Calculated properties

crystal  symmetry  system  method  result
CsNi₂F₆  #227  -  DFT-r2SCAN  local magnetic moment on Ni 1.35 μB; local magnetic moment on F 0.03 μB
SnS₁₋ₓSeₓ (x = 0.5)  #62  random mixed crystal  r2SCAN+rVV10  average Sn–S nearest-neighbor distance 2.64 Å; average Sn–Se nearest-neighbor distance 2.76 Å
V2O(PO4)  I41/amd  (110) surface, ending in V2O4 over OP  DFT-r2SCAN  WF 3.79 eV
C₂₆H₂₈CdN₄O₈ (010)  #2  terminated by H over half a layer of H, CH, C₂ON, CH (out of CH₂), H (out of CH₂), C, C, C, C, H, half a layer of H, CN and H, from the bulk band edges  DFT-HSE06  EA 1.32 eV